Calculated properties

At the LAK ΔSCF on r2SCAN geometries level, a Ta atom (bonded to 2 O at 1.93 to 2.30 Å and 4 N at 2.13 to 2.31 Å; bonded to the added O; in the electrode's outer plane) at O on N's site (in the electrode's outer plane) in a stack of metal-insulator-metal stack (amorphous SiO$_{2}$, TaN(001) electrodes, O excess of 4.0 atoms/nm²) (remark: atoms' shifts narrowly missed their lab check; one small model of the interface) shows a Ta 4f core-level shift relative to the same atom in the defect-free structure of -0.23 eV.
At the PBEsol ΔSCF on r2SCAN geometries level, a pair made of tantalum incorporated on the hafnium sublattice and the hydrogen interstitial in monoclinic HfO$_{2}$ (charge 0, atom: Ta with 1 H at 1.73 Å and 7 O at 1.97 to 2.29 Å, part of the defect) (remark: such values missed their lab check, which had only other elements; the frozen core may make Ta's shifts 10 to 20% too large) shows a Ta 4f BE shift referenced to the tantalum-on-hafnium defect with charge +1 of -1.08 eV.
At the PBEsol ΔSCF on r2SCAN geometries level, F on S's site next to Ta on Mo's site in 2H-MoS2 (P63/mmc) (2H polytype, at the measured lattice, charge 0, atom: Ta with 1 F at 2.19 Å and 5 S at 2.41 to 2.43 Å, part of the defect) (remark: such values missed their lab check, which had only other elements; the frozen core may make Ta's shifts 10 to 20% too large) shows a Ta 4f BE shift referenced to the tantalum-on-molybdenum defect with charge -1 of 0.80 eV.
At the r2SCAN ΔSCF level, a Ta atom (bonded to 1 H at 1.91 Å, 5 N at 2.08 to 2.48 Å and 1 Ta at 2.84 Å; bonded to the added H; in the electrode's outer plane) at interstitial H (1.8 Å into the monoclinic HfO2(001) from the electrode's outer plane) in a stack of monoclinic HfO2(001) between TaN(001) electrodes (remark: atoms' shifts narrowly missed their lab check; one small model of the interface; the stack has a lower, rebuilt form) shows a Ta 4f core-level shift relative to the same atom in the defect-free structure of -0.05 eV.
At the HSE06 ΔSCF on r2SCAN geometries level, a pair made of tantalum incorporated on the hafnium sublattice and an oxygen-site vacancy in ordered Hf$_{0.5}$Zr$_{0.5}$O$_{2}$ (Pc) (polar orthorhombic phase, Hf and Zr in alternate (001) planes, charge +1, on the O site with 2 Hf at 2.13 to 2.25 Å and 2 Zr at 2.13 to 2.26 Å, atom: Ta with 6 O at 1.93 to 2.19 Å, part of the defect) (remark: such values missed their lab check, which had only other elements; the frozen core may make Ta's shifts 10 to 20% too large) shows a Ta 4f BE shift referenced to the tantalum-on-hafnium defect with charge +1 of -1.49 eV.